DFT results

Formula; Symmetry; System; Theory; Result
ZrSc₂Ba₃O₉; P-3m1; -; MACE-MPA-0 (machine-learned potential); "elastic constant C44 64.20 GPa; Poisson's ratio (Hill average) 0.306; longitudinal speed of sound in a polycrystal 5.991 km/s; transverse speed of sound in a polycrystal 3.165 km/s; elastic Debye temperature 426.5 K"
ordered Mg₀.₅Zn₀.₅MoN₂; P-3m1; uniaxially strained by -1.2% along [0001]; GGA-PBEsol; "hole mass (harmonic mean over directions) 0.641 m_e; energy relative to the unstrained cell 2.638 meV/atom; uniaxial stress, positive in tension -7.032 GPa"